{"formula": "WSeTe", "sg": "No. 186", "xc": "PBE+D3(BJ)", "lowest zone-center optical phonon frequency (negative if imaginary) [cm-1]": 27.80}
{"formula": "Re₃Mn₃Pt₂", "sg": "No. 38", "xc": "PET-OMat-S (machine-learned potential)", "lowest zone-center optical phonon frequency (negative if imaginary) [cm-1]": 99.16}
{"formula": "CoSe (cobalt(II) selenide)", "sg": "No. 194", "case": "at 8 GPa", "xc": "PET-OMat-S (machine-learned potential)", "lowest zone-center optical phonon frequency (negative if imaginary) [cm-1]": 111.8}
{"formula": "Ga₅N₄Sb", "sg": "No. 119", "xc": "PET-OMAD-S (machine-learned potential)", "lowest zone-center optical phonon frequency (negative if imaginary) [cm-1]": 19.89}
{"formula": "In₃PAs₂", "sg": "No. 119", "xc": "DFT-PBE", "lowest zone-center optical phonon frequency (negative if imaginary) [cm-1]": 50.29}
{"formula": "Na₅FBr₄", "sg": "No. 139", "xc": "SevenNet-0 (machine-learned potential)", "lowest zone-center optical phonon frequency (negative if imaginary) [cm-1]": -99.32}
{"formula": "SiGe", "sg": "R3m", "case": "+2.4% biaxial strain in the (0001) plane", "xc": "GFN1-xTB (tight binding)", "lowest zone-center optical phonon frequency (negative if imaginary) [cm-1]": 76.35}
{"formula": "Al2PAs", "sg": "P-4m2", "xc": "MACE-MPA-0 (machine-learned potential)", "lowest zone-center optical phonon frequency (negative if imaginary) [cm-1]": 126.8}
{"formula": "PtNiGa₂", "sg": "No. 123", "xc": "AM05", "lowest zone-center optical phonon frequency (negative if imaginary) [cm-1]": 74.28}
{"formula": "MoSTe", "case": "free-standing 2D crystal, biaxially strained in plane by -1.5%", "xc": "DFT-PBEsol", "lowest zone-center optical phonon frequency (negative if imaginary) [cm-1]": 161.9}
{"formula": "Au2CuInSb", "sg": "P3m1", "xc": "PET-OMAD-S (machine-learned potential)", "lowest zone-center optical phonon frequency (negative if imaginary) [cm-1]": 43.47}
{"formula": "KLuSn₂O₆", "sg": "No. 123", "xc": "MACE-MPA-0 (machine-learned potential)", "lowest zone-center optical phonon frequency (negative if imaginary) [cm-1]": -143.1}
{"formula": "1T-PtS2", "sg": "P-3m1", "case": "on the lattice of PtSe2", "xc": "rev-vdW-DF2", "lowest zone-center optical phonon frequency (negative if imaginary) [cm-1]": 245.7}
{"formula": "PbSi₅C₆", "sg": "No. 156", "xc": "PET-OMat-S (machine-learned potential)", "lowest zone-center optical phonon frequency (negative if imaginary) [cm-1]": 67.45}
{"formula": "BiSbO₄ (bismuth antimonate)", "sg": "No. 65", "case": "[010] axis strained uniaxially by +2.4%", "xc": "DFT-PBE", "lowest zone-center optical phonon frequency (negative if imaginary) [cm-1]": 77.02, "relative permittivity ε_r (electronic contribution, averaged over directions)": 6.355}
{"formula": "MgI₂ (magnesium iodide)", "sg": "No. 166", "case": "(0001) biaxial strain, ε_∥ = -2.4%, ε_⊥ = 0", "xc": "PBE+D4", "lowest zone-center optical phonon frequency (negative if imaginary) [cm-1]": 67.28}